{"compound": "Zr4Se5S3", "space_group": "P1", "method": "r2SCAN+D3(BJ)", "ΔH_mix relative to ZrS2 (P21/c) and ZrSe2 (P21/c) [meV atom⁻¹]": 16.11}